Task: estimate the PBE+D3 result for AuGaTe2 (#166) (at p = 1 GPa).
Answer: density of states N(E) averaged over approximately EF ± 0.2 eV 0.489 states/eV per atom and avg. Fermi velocity vF 8.610 10⁵ m/s

Task: estimate the MACE-MPA-0 (machine-learned potential) result for Ti4Co7Ge6 (#229) (+2.25% shear deformation between [110] and [001]).
Answer: strain energy Es 2.110 meV/atom and tangential stress 2.267 GPa

Task: estimate the MACE-MPA-0 (machine-learned potential) result for Ga5AlAs5Bi (#156) (remark: without LO-TO splitting).
Answer: highest phonon wavenumber at q = 0 (without LO–TO splitting) 327 cm⁻¹

Task: estimate the HSE06 result for aluminum thiophosphate (AlPS4) (#23) (under biaxial strain of +2.4% in the (001) plane, other dimensions fixed).
Answer: theoretical band-gap energy 3.59 eV

Q: What does PBE give for gadolinium oxysulfide (Gd2O2S) (#164) (at the lattice parameters of Lu2O2S)?
A: The magnetic moment is 2.80 μB per atom.

Task: estimate the vdW-DF-cx result for a nanosheet of ordered SnS1.25Te0.5Se0.25 (strained +1% along both in-plane axes).
Answer: density of states N(E) averaged over approximately EF ± 0.2 eV 0.151 states/eV per atom

Q: What does PBE give for ordered In0.8Ga0.2Sb (#44) (under uniaxial strain of +2.4% in the [001] direction, other dimensions fixed)?
A: The strain energy Es is 3.479 meV/atom and the uniaxial stress (+ tensile, − compressive) is 1.332 GPa.

Q: What does r2SCAN+rVV10 give for zinc phosphide (Zn3P2) (#206) (at p = 20 GPa)?
A: The theoretical smallest direct gap is 0.344 eV.
When Zn3P2 (tetragonal, P42/nmc) at ambient pressure is measured, the band gap is 1.5 eV (direct).